DFT results

Within PBEsol (partly with r2SCAN force constants) + T-matrix and Boltzmann transport, a sodium interstitial defect in MgO [Fm-3m] (defects of charge +1, ignoring scattering from mobile carriers) (remark: the same calculation in r2SCAN missed its lab check on dopants that give free carriers; the defect's scattering is probably a little low; may not be converged in the phonon mesh) is found to have a threshold defect concentration (lowering the lattice thermal conductivity at 300 K by 10%) of 1.2e+19 cm⁻³ and a threshold defect concentration (lowering the lattice thermal conductivity at 300 K by 50%) of 2.1e+20 cm⁻³.
Ti on B's site in cubic BAs [F-43m] (charge -1, 2 unpaired electrons, Ti relaxed off the site, like an interstitial beside a vacancy, no free-carrier scattering) was studied in HSE06 (partly with r2SCAN force constants) + T-matrix and Boltzmann transport (remark: the same calculation in r2SCAN missed its lab check on dopants that give free carriers; leaves out scattering by the defect's spin or reorientation; from a small supercell, whose images affect the defect strongly), where its threshold defect concentration (lowering the lattice thermal conductivity at 300 K by 10%) equals 1.8e+17 cm⁻³ and its threshold defect concentration (lowering the lattice thermal conductivity at 300 K by 50%) equals 1.8e+18 cm⁻³.
Within PBEsol (partly with r2SCAN force constants) + T-matrix and Boltzmann transport, La on B's site in BN [F-43m] (charge +2, no free-carrier scattering) (remark: the same calculation in r2SCAN missed its lab check on dopants that give free carriers; the defect's scattering is probably a little low; from a small supercell, whose images affect the defect strongly) is found to have a threshold defect concentration (lowering the lattice thermal conductivity at 300 K by 10%) of 1.9e+18 cm⁻³ and a threshold defect concentration (lowering the lattice thermal conductivity at 300 K by 50%) of 3.4e+19 cm⁻³.
Within HSE06 (partly with r2SCAN force constants) + T-matrix and Boltzmann transport, a selenium atom occupying an oxygen lattice site in rutile SnO₂ [P4₂/mnm] (uncharged defect, selenium relaxed away from the ideal site, mean over crystal directions) (remark: the same calculation in r2SCAN missed its lab check) is found to have a threshold defect concentration (lowering the lattice thermal conductivity at 300 K by 10%) of 1.9e+19 cm⁻³ and a threshold defect concentration (lowering the lattice thermal conductivity at 300 K by 50%) of 2.9e+20 cm⁻³.
Within PBEsol (partly with r2SCAN force constants) + T-matrix and Boltzmann transport, a bismuth atom occupying an indium lattice site in cubic In₂O₃ (+2 charge state on the C2 indium site, excluding phonon scattering by free carriers) (remark: the same calculation in r2SCAN missed its lab check on dopants that give free carriers; the defect's scattering is probably a little low) is found to have a threshold defect concentration (lowering the lattice thermal conductivity at 300 K by 10%) of 1.2e+20 cm⁻³.
Interstitial Pt in 3C-SiC [F-43m] (charge +2, no free-carrier scattering) was studied in r2SCAN + T-matrix and Boltzmann transport (remark: this method missed its lab check on dopants that give free carriers; the defect's scattering is probably a little low; may not be converged in the phonon mesh), where its threshold defect concentration (lowering the lattice thermal conductivity at 300 K by 10%) equals 1.5e+18 cm⁻³ and its threshold defect concentration (lowering the lattice thermal conductivity at 300 K by 50%) equals 2.5e+19 cm⁻³.
H on O's site in monoclinic ZrO2 [P21/c] (threefold O site, charge -1, no free-carrier scattering, averaged over directions) was studied in PBEsol (partly with r2SCAN force constants) + T-matrix and Boltzmann transport (remark: the same calculation in r2SCAN missed its lab check on dopants that give free carriers; the defect's scattering is probably a little low; the change in the bonds probably reaches beyond the atoms calculated; the host's anharmonic force constants fit less well than usual; rough, as an atom is too loosely held to be harmonic; sensitive to a small gap between the defect's levels), where its threshold defect concentration (lowering the lattice thermal conductivity at 300 K by 10%) equals 5.7e+19 cm⁻³.
Within HSE06 (partly with r2SCAN force constants) + T-matrix and Boltzmann transport, Gd on In's site in zinc-blende InAs [F-43m] (neutral) (remark: the same calculation in r2SCAN missed its lab check) is found to have a threshold defect concentration (lowering the lattice thermal conductivity at 300 K by 10%) of 4.2e+18 cm⁻³ and a threshold defect concentration (lowering the lattice thermal conductivity at 300 K by 50%) of 1e+20 cm⁻³.